First-principles data

Mg2GaSbN4 (No. 31) | LAK | calculated excess of the least direct gap over the band gap in LAK: 0.00 eV